Within r²SCAN, ferroelectric lithium tantalate (under biaxial strain of +3% in the (0001) plane) is found to have an out-of-plane strain normal to (0001) of -1.699 %.
D022 titanium trialuminide (I4/mmm) was studied in r²SCAN-L, where its mean atomic volume equals 15 Å^3/atom.
Within r²SCAN, Sr2Y2CuAgSe6 (Amm2) is found to have a lowest optical phonon frequency at Γ (imaginary shown as negative) of 44.95 1/cm.
FeB-type titanium monosilicide (Pnma) (under biaxial strain of +0.5% in the (001) plane) was studied in r²SCAN, where its lowest optical phonon frequency at Γ (imaginary shown as negative) equals 174.2 1/cm.
sphalerite zinc telluride (uniaxially strained by +1.2% along [001]) was studied in revTPSS, where its strain energy Es equals 0.073 meV per atom and its uniaxial stress (tension positive) equals 0.627 GPa.
hcp ruthenium (P6_3/mmc) was studied in PET-OMAD-S (machine-learned potential) (remark: without LO-TO splitting), where its highest phonon wavenumber at q = 0 (without LO–TO splitting) equals 255 1/cm.
Al2N5PSi2Sr2 (P1) was studied in GGA-PBEsol (remark: doubtful), where its me* equals 0.72 m_0.
Within HSE, AuClCs2I2Rb2 (P2/m) (remark: doubtful: it includes the strain energy of another functional's geometry) is found to have a mixing enthalpy with respect to P2/m Rb4AuI2Cl and P2/m Cs4AuI2Cl of 9.472 meV per atom.
InNY3 (Pm-3m) was studied in r²SCAN+SOC, where its DOS within ~0.2 eV of EF equals 0.396 states/eV per atom.
Within HSE, Ca2YAuO6 (Fm-3m) is found to have a calculated electronic band gap of 3.8 eV.
CaGa2Se4 (I422) was studied in optB88-vdW, where its me* equals 0.31 m_0.
BiMgO3 (R-3) was studied in r²SCAN (remark: without LO-TO splitting), where its highest phonon wavenumber at q = 0 (without LO–TO splitting) equals 586 1/cm.
Within GGA-PBEsol, BeLi2SiTe4 (I-4) is found to have a static k value of 9.
AgGaY2 (Fm-3m) was studied in r²SCAN, where its mean free path of electrons at 300 K equals 6.076 nm.
Within GGA-PBEsol, Cs2N2Te (R-3m) (remark: without LO-TO splitting) is found to have a highest phonon wavenumber at q = 0 (without LO–TO splitting) of 2230 1/cm.
Within PBE0, Na2Ba2BiSb (P-4m2) is found to have an incompressibility of 22 GPa.